Computed values

ZnSiN2 (space group P3m1)
functional: GGA-PBE
remark: without LO-TO splitting
ω$_{max}$(Γ): 986 cm⁻¹

Nd2ZnO4 (space group I4/mmm)
functional: SevenNet-0 (machine-learned potential)
remark: without LO-TO splitting
ω$_{max}$(Γ): 471 cm⁻¹

Mo1 Se1 Te1 (space group P$\bar{6}$m2, hexagonal), strained +4.5% in shear between [11$\bar{2}$0] and [0001]
functional: r2SCAN+rVV10
remark: without LO-TO splitting
ω$_{max}$(Γ): 341 cm⁻¹

Ca1 Ga2 H2 (space group P$\bar{3}$m1, trigonal)
functional: PET-OMat-S (machine-learned potential)
remark: without LO-TO splitting
ω$_{max}$(Γ): 1296 cm⁻¹

Si2N2O (space group Cmc21), -2% biaxial strain in the (001) plane
functional: GGA-PBEsol
remark: without LO-TO splitting
ω$_{max}$(Γ): 1076 cm⁻¹

hexagonal vanadium diboride
functional: GGA-PBEsol
remark: without LO-TO splitting
ω$_{max}$(Γ): 945 cm⁻¹

ordered In$_{0.5}$Al$_{0.5}$Sb (space group P3m1, trigonal)
functional: GGA-PBEsol
remark: without LO-TO splitting
ω$_{max}$(Γ): 304 cm⁻¹

As1 Ga1 In1 P1 (space group P$\bar{4}$m2, tetragonal), +1.5% (001) biaxial strain, out-of-plane dimension fixed
functional: PET-MAD-S 1.6 (machine-learned potential)
remark: without LO-TO splitting
ω$_{max}$(Γ): 330 cm⁻¹